Relaxed structures from a DFT study of the aqueous cleavage of the Ge-Ge bond of GeH2-Ge on an edge of a ten-atom cage cut from germanium and capped with H, as on a (100) face (a cluster model of germanium) by OH⁻; 3 further explicit waters

They can include metastable forms and fragments. Learned potentials proposed many of the starting structures.

The reactants' complex (10 Ge, 23 H and 4 O atoms, charge -1, singlet), relaxed in B3LYP-D4 in a continuum of water:
37
pbc="F F F"
Ge 0.516 -1.912 3.315
Ge 0.675 0.298 2.288
Ge -1.545 0.91 1.48
Ge -2.281 -0.672 -0.226
Ge -2.43 -2.879 0.809
Ge -0.238 -3.539 1.658
Ge 1.351 -3.612 -0.195
Ge 1.514 -1.405 -1.23
Ge 2.287 0.174 0.461
Ge -0.69 -0.785 -2.072
O 0.237 3.766 -1.989
O 0.908 4.072 0.525
O 2.004 2.192 -3.1
O -2.275 3.039 -1.95
H -0.47 -1.877 4.51
H 1.892 -2.338 3.887
H 1.153 1.334 3.342
H -1.552 2.359 0.932
H -2.542 0.889 2.666
H -3.677 -0.249 -0.758
H -2.935 -3.922 -0.221
H -3.464 -2.86 1.964
H -0.335 -4.944 2.316
H 2.741 -4.068 0.316
H 0.895 -4.662 -1.24
H 2.53 -1.453 -2.403
H 2.536 1.569 -0.159
H 3.65 -0.309 1.021
H -0.636 0.555 -2.84
H -1.167 -1.86 -3.082
H 0.295 4.641 -2.4
H 0.644 3.952 -0.45
H 0.458 3.351 0.989
H 2.295 1.611 -2.382
H 1.319 2.808 -2.667
H -1.299 3.323 -1.965
H -2.361 2.504 -1.147

The products' complex (10 Ge, 23 H and 4 O atoms, charge -1, singlet), relaxed in B3LYP-D4 in a continuum of water:
37
pbc="F F F"
Ge 2.415 2.391 2.057
Ge 0.52 2.828 0.583
Ge 0.956 1.869 -1.619
Ge 1.336 -0.536 -1.471
Ge 3.249 -0.92 -0.004
Ge 2.794 -0.014 2.214
Ge 0.82 -1.142 3.114
Ge -1.071 0.367 3.427
Ge -1.513 1.962 1.631
Ge -0.724 -1.66 -0.775
O -1.94 -1.489 -2.065
O -3.69 -3.398 -2.304
O -3.076 0.867 -2.178
O -0.932 -1.306 -4.477
H 3.688 3.092 1.519
H 2.141 2.979 3.464
H 0.348 4.364 0.429
H -0.22 2.185 -2.575
H 2.207 2.568 -2.213
H 1.71 -1.054 -2.889
H 3.552 -2.436 0.103
H 4.511 -0.256 -0.611
H 3.999 -0.293 3.152
H 0.432 -2.319 2.191
H 1.163 -1.765 4.493
H -0.781 1.195 4.705
H -2.288 3.154 2.253
H -2.465 1.334 0.589
H -1.267 -1.032 0.532
H -0.472 -3.171 -0.504
H -2.355 -0.45 3.722
H -2.992 -2.665 -2.204
H -3.305 -4.02 -2.938
H -2.629 -0.041 -2.111
H -2.832 1.314 -1.354
H -1.3 -1.383 -3.535
H 0.009 -1.117 -4.348

An intermediate (10 Ge, 23 H and 4 O atoms, charge -1, singlet), relaxed in B3LYP-D4 in a continuum of water:
37
pbc="F F F"
Ge 2.454 -2.99 -0.963
Ge 1.462 -1.105 -2.159
Ge 2.428 0.9 -1.154
Ge 2.295 1.006 1.288
Ge 2.151 -1.108 2.518
Ge 1.449 -3.084 1.26
Ge -0.993 -3.109 1.085
Ge -1.787 -0.872 0.335
Ge -0.983 -1.196 -2.003
Ge 0.535 2.547 1.983
O -1.123 2.713 -1.683
O -3.731 1.82 -1.67
O -3.666 3.087 0.891
O -0.994 2.269 0.995
H 2.188 -4.318 -1.72
H 3.997 -2.844 -0.876
H 1.96 -1.128 -3.635
H 3.935 0.968 -1.518
H 1.799 2.195 -1.729
H 3.598 1.704 1.775
H 3.553 -1.351 3.139
H 1.196 -0.878 3.719
H 2.017 -4.313 2.029
H -1.349 -4.359 0.216
H -1.505 -3.497 2.509
H -3.286 -1.334 0.014
H -1.353 -2.538 -2.72
H -1.494 -0.111 -3.003
H 0.117 2.397 3.466
H 0.836 4.03 1.68
H -0.484 2.117 -2.101
H -2.782 2.08 -1.77
H -3.702 0.865 -1.499
H -2.717 2.891 1.051
H -3.83 2.659 0.024
H -1.21 1.298 0.937
H -0.982 2.589 -0.71
